{"compound": "gas-phase ligand exchange between WF6 and Al(CH3)3 to form W(CH3)F5 and Al(CH3)2F", "method": "transition-state theory with Eckart tunneling on ωB97M-V//ωB97X-D3(BJ)", "remark": "not checked against measurements", "log10 of the reaction efficiency k/k_coll at 100 °C in the high-pressure limit": -8.8, "log10 of the reaction efficiency k/k_coll at 200 °C in the high-pressure limit": -8.1, "log10 of the reaction efficiency k/k_coll at 300 °C in the high-pressure limit": -7.6, "log10 of the reaction efficiency k/k_coll at 400 °C in the high-pressure limit": -7.2}
{"compound": "gas-phase silylation MoHCp(CO)3 + SiH4 → Mo(SiH3)Cp(CO)3 + H2", "method": "transition-state theory with Eckart tunneling on ωB97M-V//ωB97X-D3(BJ)", "remark": "not checked against measurements; part of the path wasn't followed, so the barrier may be higher", "log10 of the reaction efficiency k/k_coll at 100 °C in the high-pressure limit": -30.6, "log10 of the reaction efficiency k/k_coll at 200 °C in the high-pressure limit": -24.8, "log10 of the reaction efficiency k/k_coll at 300 °C in the high-pressure limit": -21.1, "log10 of the reaction efficiency k/k_coll at 400 °C in the high-pressure limit": -18.4}
{"compound": "Si(100)-(2×1), with one H on each dimer atom", "system": "reaction Si-H* + Mo(NMe2)4 → Si-Mo(NMe2)3* + HNMe2 (Mo(NMe2)4 = tetrakis(dimethylamido)molybdenum), 1.18 nm² cell, gas at 10 Pa", "method": "transition-state theory on optB88-vdW//r2SCAN+rVV10", "remark": "r2SCAN+rVV10 missed its lab check on sticking probabilities; a higher saddle may lie on the way", "log10 of the reactive sticking coefficient at 250 °C": -4.4}
{"compound": "a-SiO2 (4.1 OH/nm²)", "system": "reaction [C4H10O3P]* + Ru(PhEt)(Et-chd) → [C4H10O3P]Ru(PhEt)* + Et-chd (Ru(PhEt)(Et-chd) = (1-ethyl-1,4-cyclohexadiene)(ethylbenzene)ruthenium) at a full inhibitor layer of butylphosphonic acid (bound by BuPO3H2 + OH* → PC4H10O3* + H2O; 3.4 per nm²), 1.45 nm² supercell, gas pressure 10 Pa", "method": "transition-state theory on optB88-vdW//r2SCAN+rVV10", "remark": "not checked against measurements; no saddle was found; one patch of a glass that a learned potential made; the products lie above the transition state; the slab has a lower form; with estimated vibrations", "log10 of the reactive sticking coefficient at 250 °C": -24.7}